When the recoil ejection of Cl from the surface of bare TiN(100) modified by 3:1 Cl-for-N replacement (2.8/nm²) (0.71 nm² slab at 0 K, Cl launched at 5.088 eV along the outward normal from 1.02 Å below the top atom, 3 bonds to substrate Ti, single run) is calculated with r2SCAN molecular dynamics (remark: the fragment may still share charge with the slab where its flight was stopped), the magnetisation integrated within the Cl's atomic spheres at t = 9.98 fs is 0.00 μ_B, the magnetisation integrated within the Cl's atomic spheres at t = 21.4 fs is 0.00 μ_B, the magnetisation integrated within the Cl's atomic spheres at t = 34.53 fs is 0.00 μ_B, the magnetisation integrated within the Cl's atomic spheres at t = 47.16 fs is 0.00 μ_B, the magnetisation integrated within the Cl's atomic spheres at t = 63.93 fs is 0.00 μ_B and the magnetisation integrated within the Cl's atomic spheres at t = 83.58 fs is 0.00 μ_B.
We ran r2SCAN ΔSCF on an In atom (with a share of the trapped electrons; neighbours O at 2.14, 2.15, 2.18 and 2.39 Å; nearest metal In at 2.98 Å; 2.41 Å from the defect) at interstitial H (charge -1; as a hydroxyl; nearest metals In at 2.4 Å, In at 2.5 Å, Zn at 2.6 Å, In at 2.7 Å and In at 2.8 Å) in amorphous indium zinc oxide with an atomic In:Zn ratio of 2:1 (remark: not checked against measurements; a learned potential made the glass; it may ionize in a larger cell; metals trap two of the electrons, and in HSE06 such forms are almost never as stable as charge +1; includes a lasting rearrangement of the glass; without the cell's charged background, about 0.2 eV higher per unit of positive charge) and found that its In 3d BE shift vs. mean In BE of the defect-free film is -0.25 eV.
We ran harmonic transition-state theory on RPBE//rev-vdW-DF2 on the reaction Si2H6* → 2 SiH3* on Si-terminated tetragonal MoSi2(112) precovered with 3.6 (Cp) per nm² (surface cell area 1.65 nm²) (remark: the barrier may be too high, as the path starts above the reactants' lowest state; the layer rearranges into a higher form than its reference, and a lower one may exist; the search may have missed a lower arrangement of the layer) and found that its base-10 logarithm of the reaction probability per incident gas molecule at 300 °C, if not blocked by the layer is -28.5.
We ran G0W0@ωB97X-D3(BJ)//ωB97X-D3(BJ) on gaseous RhMe(CO) (name: carbonyl(methyl)rhodium) (remark: not checked against measurements) and found that its binding energy of occupied level 1, counted from the highest, with levels of like energy grouped is 7.7 eV, its binding energy of occupied level 2, counted from the highest, with levels of like energy grouped is 8.2 eV, its binding energy of occupied level 3, counted from the highest, with levels of like energy grouped is 9.0 eV, its binding energy of occupied level 4, counted from the highest, with levels of like energy grouped is 9.4 eV, its binding energy of occupied level 5, counted from the highest, with levels of like energy grouped is 10.9 eV and its binding energy of occupied level 6, counted from the highest, with levels of like energy grouped is 14.0 eV.